Computed values

initially bare Ru(0001), after adsorbing 5.3 F per nm², 0.76 nm² cell / rev-vdW-DF2//r2SCAN+rVV10 (remark: r2SCAN+rVV10 missed its lab check on level shifts) / change in work function from the unmodified surface: 0.69 eV